Calculated properties

When Al4CoPt2 (#166) is calculated with AM05, the density of states within about 0.2 eV of the Fermi energy is 0.188 states/eV per atom.
When TiMoS2Te2 (P3m1) is calculated with rVV10, the density of states within about 0.2 eV of the Fermi energy is 0.410 states/eV per atom.
When Mo3Nb2Ti (#65) is calculated with hybrid DFT (HSE06), the density of states within about 0.2 eV of the Fermi energy is 0.716 states/eV per atom.
We ran SOGGA on Fe3Rh2 (#139) and found that its density of states within about 0.2 eV of the Fermi energy is 0.996 states/eV per atom, its spin polarisation near the Fermi level is -45.15 % and its max. atomic spin moment ms is 3.077 Bohr magnetons.